Computed values

Calculations on CdSn$_3$Se$_4$ (cadmium tin selenide) in P4/mmm, tetragonal with r2SCAN+SOC yield a theoretical bandgap energy of 0.00 eV. With DFT-HSE06, we obtain for rutile SnO2 in P42/mnm (-4.5% uniaxial strain along [110], other dimensions held) a theoretical bandgap energy of 3.31 eV. In the lab, unstrained SnO2 (rutile, P42/mnm) shows a band gap of 3.7 eV (0 K). Calculations on Mg$_2$CdSe$_3$ (magnesium cadmium selenide) in Cmc2$_1$, orthorhombic with DD-r2SCANH yield a theoretical bandgap energy of 3.72 eV. With rev-vdW-DF2, we obtain for NbGe$_2$ (niobium germanide) in Fddd, orthorhombic a theoretical bandgap energy of 0.00 eV. As measured, NbGe2 (CrSi2 type, P6222) has a band gap of 0 eV (metallic, no gap). With DFT (LDA), we obtain for Hf2TaMo3 in P4mm a theoretical bandgap energy of 0.00 eV. With LDA (VWN), we obtain for Hf$_2$VS$_3$Se$_3$ in P3m1, trigonal a theoretical bandgap energy of 0.00 eV. With BLYP, we obtain for TiSi4C5 in I-4 (+2.4% biaxial strain in the (001) plane) a theoretical bandgap energy of 2.07 eV. Calculations on K$_2$NaAu$_3$C$_6$ (potassium sodium gold carbide) in C2/m, monoclinic with DFT-HSE06 yield a theoretical bandgap energy of 2.57 eV.